{"compound": "Cu3AsS4", "space_group": "Pc, no. 7", "method": "rMS-RPBEl", "remark": "doubtful: it includes the strain energy of another functional's geometry", "energy relative to the ordered Pmn21 structure [meV atom⁻¹]": 64.94}